First-principles data

DFT-r2SCAN predicts that Ca2RhGa2 [C2/m] has a mean Bader basin volume (Ca) of 15.2 Å³, a mean Bader basin volume (Rh) of 26.3 Å³ and a mean Bader basin volume (Ga) of 27.1 Å³.

DFT-r2SCAN gives CaMn2Si2 [I4/mmm] a mean Bader basin volume (Ca) of 13.3 Å³, a mean Bader basin volume (Mn) of 14.6 Å³ and a mean Bader basin volume (Si) of 22.7 Å³.

DFT-r2SCAN predicts that La7Pt5In6Ge3 [P-6] has a mean Bader basin volume (La) of 22.9 Å³, a mean Bader basin volume (Pt) of 26.7 Å³, a mean Bader basin volume (In) of 25.5 Å³ and a mean Bader basin volume (Ge) of 23.4 Å³.

DFT-r2SCAN gives LaPtO3 [C2/m] a mean Bader basin volume (La) of 17.9 Å³, a mean Bader basin volume (Pt) of 15.6 Å³ and a mean Bader basin volume (O) of 11.5 Å³.

DFT-r2SCAN predicts that Cu4Hf7S16 [R3m] has a mean Bader basin volume (Cu) of 13.8 Å³, a mean Bader basin volume (Hf) of 12.2 Å³ and a mean Bader basin volume (S) of 26.1 Å³.

r2SCAN+rVV10 predicts that La2AuTe4 [P21/m] has a mean Bader basin volume (La) of 23.4 Å³, a mean Bader basin volume (Au) of 24.3 Å³ and a mean Bader basin volume (Te) of 36.5 Å³.

r2SCAN+rVV10 gives Cs2AgLaI6 [P-3m1] a mean Bader basin volume (Cs) of 43.4 Å³, a mean Bader basin volume (Ag) of 20.4 Å³, a mean Bader basin volume (La) of 22.0 Å³ and a mean Bader basin volume (I) of 51.2 Å³.

r2SCAN+rVV10 gives AgIrCl6 [C2] a mean Bader basin volume (Ag) of 16.3 Å³, a mean Bader basin volume (Ir) of 13.8 Å³ and a mean Bader basin volume (Cl) of 26.4 Å³.

r2SCAN+rVV10 predicts that C3H14N2O11S2U [P2/c] has a mean Bader basin volume (N) of 12.1 Å³, a mean Bader basin volume (H) of 4.0 Å³, a mean Bader basin volume (U) of 14.5 Å³, a mean Bader basin volume (C) of 8.0 Å³, a mean Bader basin volume (O) of 16.0 Å³ and a mean Bader basin volume (S) of 3.5 Å³.

DFT-r2SCAN gives ordered FeAs0.5P0.5 [Pmc21] a mean Bader basin volume (Fe) of 10.0 Å³, a mean Bader basin volume (As) of 15.5 Å³ and a mean Bader basin volume (P) of 15.1 Å³.

DFT-r2SCAN gives ZnPtTeO6 [P42nm] a mean Bader basin volume (Zn) of 8.1 Å³, a mean Bader basin volume (Pt) of 12.5 Å³, a mean Bader basin volume (Te) of 9.0 Å³ and a mean Bader basin volume (O) of 11.5 Å³.

DFT-r2SCAN predicts that Ca5Pt4Ag [P4/mmm] has a mean Bader basin volume (Ca) of 13.0 Å³, a mean Bader basin volume (Pt) of 30.0 Å³ and a mean Bader basin volume (Ag) of 31.6 Å³.